Computed values

| formula | symmetry | system | method | remark | result |
|---|---|---|---|---|---|
| amorphous InGaZnO4 (cooled at 270 K/ps) | - | O atom (bonded to 4 Zn; to 1 In and 3 Zn without the defect; 2.07 Å from the defect) at an O vacancy (charge +2; the missing O was bonded to 1 In and 2 Zn; nearest metals Zn at 1.9 Å, Zn at 2.3 Å, In at 2.4 Å, Zn at 3.3 Å and In at 3.3 Å) | HSE06 on r2SCAN geometries | such values missed their lab check; a learned potential made the glass | quadrupole coupling C_Q of ¹⁷O 3.15 MHz |
| P21/c Hf0.5Zr0.5O2 | - | polar-phase (111) in-plane lattice, ε∥ = 0%, this phase in its lowest-energy epitaxial orientation, single quasirandom Hf16Zr16O64 supercell | HSE06 on r2SCAN+rVV10 geometries | not checked against measurements; the monoclinic phase is strongly distorted | energy relative to the polar Pca21 film 13.2 meV per formula unit |
| Si(001)-2×1 with H termination | - | reaction SnCl2(g) + H* → SnHCl2* (insertion in a surface bond) at a surface Si atom, cell area 2.36 nm² | HSE06-D3(BJ)//r2SCAN+rVV10 | its k-points omit Γ, so the gap may be too wide | computed gap of the thin slab with its surface states (before the step) 2.41 eV; highest occupied level of the slab (before the step, relative to vacuum) -5.62 eV; lowest unoccupied level of the slab (before the step, relative to vacuum) -3.21 eV; computed gap of the thin slab with its surface states (at the transition state) 1.79 eV; computed gap of the thin slab with its surface states (with the products adsorbed) 2.41 eV |
| Cu3Al | Pmmn | Cu on Al's site paired with one Al vacancy, with the a axis shorter than b | PBEsol | the same calculation in r2SCAN missed its lab check on diffusion in compounds; its lowest form is Cu vacancy plus 2 × Cu on Al's site | effective formation energy (stoichiometric crystal at 300 °C) 1.74 eV |